* PtNiSi (P3m1): r2SCAN+SOC average volume per atom 13.4 Å3/atom
* BaAg₂SnS₂Se₂ (C2): DD-PBE0 theoretical band gap E_g 1.25 eV
* BaCaLi₂P₂ (P-3m1): M05 theoretical smallest direct gap 2.648 eV
* BeGaB (F-43m): hybrid DFT (HSE06) formation energy per atom 0.15 eV/atom
* Sc₃Co₂Ga (P4/mmm), under uniaxial strain of -3.6% in the [001] direction, other dimensions fixed: DFT (r2SCAN) (remark: doubtful) E(ε) − E(0) 10.86 meV/atom
* IrAsO4 (I41md): hybrid DFT (HSE06) maximum local spin moment 0.000 μB
* In₂ScAlAs₄ (R3m), using the In₂GaAlAs₄ cell parameters: DFT (r2SCAN) theoretical band gap E_g 1.24 eV
* Ag3PS4 (Pmn21), -1% biaxial strain in the (100) plane: DFT-PBEsol (remark: without LO-TO splitting) top zone-centre optical mode 524 cm^-1